DFT results

compound	space group	method	result
K3IF8	I4/mmm	r²SCAN	basal-plane hole effective mass 7.2 mₑ; c-axis hole effective mass 46 mₑ
SrCdBiI	R-3m	r2SCAN+rVV10	basal-plane hole effective mass 0.43 mₑ; c-axis hole effective mass 39 mₑ
AgCdInSe3	Cm	r2SCAN+rVV10	mh* (∥ b) 0.22 mₑ; c-axis hole effective mass 1.4 mₑ; mh* (⊥ bc plane) 30 mₑ
KLiYF5	P21/c	r²SCAN	[10−1] hole mass 2.7 mₑ; hole effective mass at 2° from [101] 33 mₑ
Mg3NpN4	I4/mmm	r²SCAN	basal-plane hole effective mass 6.8 mₑ; c-axis hole effective mass 0.74 mₑ
NaAc(SO4)2	P-1	r²SCAN	hole mass mh at 4° off the b-axis 3.1 mₑ; hole effective mass at 15° from [101] 8.1 mₑ; hole effective mass at 11° from [10−1] 36 mₑ
K2Ag2GeS4	Fddd	r²SCAN	c-axis hole effective mass 0.52 mₑ; mh* (∥ b) 1.8 mₑ; mh* along a 4.6 mₑ
HfCl2	P21/m	r2SCAN+rVV10	mh* (∥ b) 0.91 mₑ; mh* (4° from a) 0.94 mₑ; hole effective mass mh* at 4° from the (001) normal 1.7 mₑ
Li3TaSeS3	R3m	r2SCAN+rVV10	basal-plane hole effective mass 2.3 mₑ; c-axis hole effective mass 2.9 mₑ
SrGeSe2	C2/c	r2SCAN+rVV10	mh* (∥ b) 0.61 mₑ; mh* (6° from a) 0.75 mₑ; hole effective mass mh* at 6° from the (001) normal 3.2 mₑ
KN3O4 (potassium dinitramide)	P2_1/c	r²SCAN	mh* (5° from a) 8.8 mₑ; mh* (∥ b) 47 mₑ
BaMn2O4(O2)2	Fddd	r²SCAN	mh* along a 1.6 mₑ; mh* (∥ b) 7.5 mₑ; c-axis hole effective mass 7.8 mₑ